Computed values

With rev-vdW-DF2, we obtain for the reaction Ta(N(CH3)2)(NH)* + H* → Ta(NH)* + HN(CH3)2* on N-terminated ε-TaN(10-11) (remark: the saddle is only one stage's, and another may be higher; DFT didn't follow the whole path) a d(Ta–N) at the transition state for the bond being cleaved of 2.29 Å, a nitrogen-hydrogen distance in the activated complex (bond being formed) of 1.22 Å, a ν‡ (magnitude of the imaginary frequency, fixed slab) of 534 cm^-1, a net Bader charge on the adsorbate in the activated complex of -0.28 e and a ZPE(TS) − ZPE(reactant state) of -0.02 eV.